Calculated properties

## (101̄0) surface of β-Si₃N₄ terminated by NH₂ (4.5 nm⁻²) and NH (4.5 nm⁻²), etch step (*N)SiF3 + H2O(g) → *NH + SiF3(OH)(g) (H2O breaking the last Si-N back bond; once the site has reacted with 2 HF; the site also has a dative bond to *NH2), 1.32 nm² cell
HSE06-D3(BJ)//r2SCAN+rVV10 with a ωB97M-V cluster correction results
remark: not checked against measurements; the by-product is still bonded
energy of reaction from infinitely separated reactants to surface-bound products prior to desorption: -1.07 eV
desorption energy of the gas-phase product: 1.09 eV

## reaction Hf(cyclo[CCHCHCHCH])CpCl2* → HfCpCl2* + cyclo[CCHCHCHCH]* on Hf/N-terminated HfN(100)
RPBE//rev-vdW-DF2 results
remark: this method puts whole depositions too far uphill
ΔE of reaction with adsorbates at infinite separation: 0.28 eV

## the reaction cyclo[C(C)CHCHCHCH]* → CHCHC(C)CHCH* on Si-terminated HfSi(210) (axes b < c < a)
optB88-vdW//rev-vdW-DF2 results
remark: not checked against measurements
ΔE of reaction with adsorbates at infinite separation: 0.57 eV

## AlH(dmap)* dissociation to AlH* + dmap* on Ni(111), dmap: 1-dimethylamino-2-propoxide
r2SCAN+rVV10//rev-vdW-DF2 results
remark: this method puts whole depositions too far uphill
ΔE of reaction with adsorbates at infinite separation: -0.30 eV

## OSG network (SiCOH) of composition Si₃₀C₁₀O₅₅H₃₀ with a third as many CH3 groups as silicon atoms, reaction Si-CH3 + CH3OH → Si-OCH3 + CH4 of one molecule with one Si-CH3 bond, at one 1.83 Å bond picked as typical, with the attacked Si bonded to O at 1.61, O at 1.62, O at 1.64 and C at 1.83 Å, and the leaving C to 3 H and 1 Si at angles of 110°, 111° and 112° to the bond
rev-vdW-DF2 on r2SCAN+rVV10 geometries results
remark: the same calculation in r2SCAN+rVV10 missed its lab check on reaction energies; the glass is a bond-switching model
reaction energy (relative to the gas-phase molecule and pristine glass, by-product in the gas phase, negative if exothermic): -1.16 eV

## reaction NH* + O* → OH* + N* on Si/Ti-terminated C54-TiSi2(131) (axes a < b < c)
RPBE//rev-vdW-DF2 results
remark: not checked against measurements
ΔE of reaction with adsorbates at infinite separation: 0.72 eV

## reaction SiH₃CH₃* → SiH₂CH₃* + H* on Si-terminated NbSi₂(101̄2) precovered with 3.9 N(CH₃)₂ per nm², 1.53 nm² cell
rev-vdW-DF2 results
remark: not checked against measurements; an adsorbed state may be short-lived; the surface itself rearranges
ΔE of reaction with adsorbates at infinite separation: -0.71 eV

## the reaction CH3OH* → CH3O* + H* on Mo(110) precovered with 1.1 PhMe per nm², 1.75 nm² cell
r2SCAN+rVV10//rev-vdW-DF2 results
remark: not checked against measurements
ΔE of reaction with adsorbates at infinite separation: -1.75 eV

## a-GeSe₂, reaction Se-Se + HCl → Se-Cl + H-Se of one molecule with one Se-Se bond, at one 2.34 Å bond picked for a low transition state and for a low product, with the attacked Se bonded to 1 Se and 1 Ge, and the leaving Se to 1 Se and 1 Ge at an angle of 101° to the bond
rev-vdW-DF2 on r2SCAN+rVV10 geometries results
remark: the same calculation in r2SCAN+rVV10 missed its lab check on reaction energies; a learned potential made the glass; the attacked bond doesn't fully break; counted from a lower form of the glass
energy of the product minus that of the free molecule plus the empty glass: 0.11 eV

## reaction Zr(CH3O)(MeCp)2(CH3)* → Zr(CH3O)(MeCp)2(CH2)* + H* on Si-terminated ZrSi2(021) (axes c < a < b)
rev-vdW-DF2 results
remark: this method puts whole depositions too far uphill
ΔE of reaction with adsorbates at infinite separation: -0.82 eV

## the reaction Ru(dmpd)* → Ru* + dmpd* on Ru(10-15) precovered with 13.3 O per nm², 1.35 nm² cell, dmpd: 2,4-dimethylpentadienyl
RPBE//rev-vdW-DF2 results
remark: this method puts whole depositions too far uphill; the layer rearranges into a higher form than its reference, and a lower one may exist; the search may have missed a lower arrangement of the layer
ΔE of reaction with adsorbates at infinite separation: 1.44 eV

## reaction SiH₂I₂* → SiHI₂* + H* on Si-terminated Mo₃Si(110) precovered with 3.7 PF₃ per nm², 1.35 nm² cell
r2SCAN+rVV10//rev-vdW-DF2 results
remark: not checked against measurements; the layer rearranges into a higher form than its reference, and a lower one may exist; an adsorbed state may be short-lived
ΔE of reaction with adsorbates at infinite separation: -0.32 eV